DFT (r2SCAN) gives Sc$_{23}$MoSe$_{24}$S$_{24}$ (P1) a density of 4.08 g/cm³, an energy above competing phases of 91 meV/atom and a cohesive energy of 4.83 eV/atom.
DD-r2SCANH with spin-orbit coupling gives K2CuGaAs2 (No. 72) an excess of the least direct gap over the band gap by DD-r2SCANH of 0.17 eV.